compound, symmetry, theory, remark, surface energy per unit area [J/m²]
(102) orthorhombic Ca4 Si1 Te2 surface, Pnma, r²SCAN, -, 0.5
(111) monoclinic As3 Bi1 O9 surface, Cc, r²SCAN, may be polar, 0.6